Computed values

According to RPBE, the (20-21) surface of RbNi2In9 (P6/mmm) (remark: relaxed again to a volume 12% larger than its try's) has a RPBE adsorption energy of CO of -1.29 eV.
At the RPBE level, a (103) slab of Ni7InAs2 (I4/mmm, no. 139) shows a RPBE adsorption energy of CO of -1.92 eV.
At the RPBE level, the (210) surface of TbRhGe (Pnma) (slab: large) shows a RPBE adsorption energy of CO of -1.235 eV.
At the RPBE level, BaAgBi (P6_3/mmc, no. 194) (remark: relaxed again to a volume 10% larger than its try's) shows a RPBE adsorption energy of CO of -0.21 eV.
At the RPBE level, the (0001) surface of Ba2Ag7 (R-3m) (remark: relaxed again to a volume 9% larger than its try's) shows a RPBE adsorption energy of CO of -0.40 eV, an Ead of C using RPBE of 3.83 eV and an E_ads(C) − E_ads(CO) (RPBE) of 4.24 eV.
At the RPBE level, a (11-20) slab of alpha-germanium(II) telluride (R3m, no. 160) (remark: relaxed again to a volume 9% larger than its try's) shows a RPBE adsorption energy of CO of -0.01 eV.
According to RPBE, CdIn2SnAs4 (I-42m, no. 121) (remark: relaxed again to a volume 9% larger than its try's) has a RPBE adsorption energy of CO of -0.06 eV, a RPBE adsorption energy of COOH of -0.11 eV and an E_ads(CO) − E_ads(COOH) (RPBE) of 0.05 eV.
At the RPBE level, a (001) slab of indium monobismuthide (InBi) (P4/nmm, no. 129) shows a RPBE adsorption energy of CO of -0.01 eV, a RPBE adsorption energy of COOH of 0.66 eV and an E_ads(CO) − E_ads(COOH) (RPBE) of -0.67 eV.
At the RPBE level, a (312) slab of Ag4SnSe5 (I4/m, no. 87) (remark: relaxed again to a volume 10% larger than its try's) shows a RPBE adsorption energy of CO of -0.36 eV.
At the RPBE level, a (110) slab of Hf5Ru3 (P4/mmm, no. 123) (slab: large) shows a RPBE adsorption energy of CO of -2.339 eV.
According to RPBE, a (0001) slab of platinum monoboride (PtB) (R-3m, no. 166) (slab: large) has a RPBE adsorption energy of CO of -1.64 eV.
According to RPBE, a (010) slab of Ag2ZnSiO4 (Pc, no. 7) (slab: large) has a RPBE adsorption energy of CO of -0.50 eV.